S substituting for Mo at the coincidence interface of tetragonal MoSi2(110) with β-Si3N4(0001), substituting on the most open Mo site, one solute atom per 0.53 nm², matched at 3:1 surface cells, rotated by 29.9°, Si3N4 strained by 3.1% and 2.8% by r2SCAN (remark: not checked against measurements; an idealized interface, with no sites tried inside the Si3N4) => solute binding energy relative to a substitutional site in bulk MoSi2, negative if bound -5.05 eV
β-Si3N4(0001) surface terminated with 6.0 NH2 and 6.0 NH per nm², band of the rock of CH3 bonded to Si (the highest in wavenumber of 3 such; 2 modes per cell) at the reacting site after the step N-H* + SiMe3Cl → N-SiMe2Cl* + CH4, 1.5 nm² cell by PBEsol (remark: not checked against measurements; the product may have lower forms; rough, from few k-points) => I_IR per cell (in-plane, x + y) 310 km/mol
gaseous Ru(N(CH3)2)Cl3 by ωB97M-V//ωB97X-D3(BJ) => spin-splitting energy E(S = 1) − E(S = 0) 31.5 kJ/mol
Ru(0001) with adsorbed SiH2I2 and no other surface species or termination layer, coverage 0.99 per nm², reacted: split into Si (on Ru), 2 × H (on Ru) and 2 × I (on Ru), 2 Si-H and 2 I-Si bonds opened by vdW-DF2 (remark: the same calculation in r2SCAN+rVV10 missed its lab check) => energy of reactive adsorption from the gas phase, negative for exothermic adsorption -3.84 eV